r2SCAN+D4 predicts that monoclinic AuOCl (P21/c) has a net moment of 0.00 μB/atom.
r2SCAN+rVV10 gives PdNb2Se6 (C2/m) a volume of 22.2 Å³/atom.
r2SCAN predicts that CaCu5-type YFe5 (P6/mmm) has a largest atomic moment of 2.78 μB, a magnetisation of 1.58 T, a size of the spin polarisation at Fermi level of 65 % and a lead of parallel spins over the best other order of 163.2 meV per magnetic atom.
r2SCAN gives monoclinic KHgAu5S4 (P2/m) (remark: without LO-TO splitting) a top optical phonon of 348 cm-1.
r2SCAN+rVV10 predicts that ZrTi2S6 (P-31m) (remark: without LO-TO splitting) has a top optical phonon of 360 cm-1.
r2SCAN+rVV10 predicts that cubic Ir3Sn7 (Im-3m) has a net moment of 0.00 μB/atom.
r2SCAN+rVV10 predicts that VSb (Cmcm) has an energy of formation of -0.28 eV/atom.
HSE06, of the electrons alone, at long wavelengths gives CaMgGeO4 olivine a birefringence of 0.042 and a refractive index of 1.691.